Calculated properties

monoclinic AlGaSSe₂ (space group Cc) was studied in optB86b-vdW, where its calculated E_gap equals 1.71 eV.
Within PBEsol+DMFT, hexagonal W₂MoSe₆ (space group P6̄m2) (at 2 GPa) is found to have a calculated E_gap of 0.89 eV.
monoclinic AgAuCl₄ (space group C2/m) (+4.5% uniaxial strain along [001], other dimensions held) was studied in r2SCANh, where its calculated E_gap equals 1.62 eV.
monoclinic HgPbZnCdS₄ (space group Cm) was studied in WC, where its calculated E_gap equals 1.16 eV.
tetragonal Rh₄NiAl₅ (space group P4/mmm) was studied in DFT-PBEsol, where its calculated E_gap equals 0.00 eV.
EuFCl (space group P4/nmm) was studied in DFT-HSE06, where its calculated E_gap equals 2.62 eV.
rhombohedral Sr₃FeRuO₈ (space group R3m) was studied in DFT (LDA), where its calculated E_gap equals 0.00 eV.
Within HSE06@PBE, InGaSSe (space group Pmn21) (+2% biaxial strain in the (001) plane) is found to have a calculated E_gap of 2.15 eV.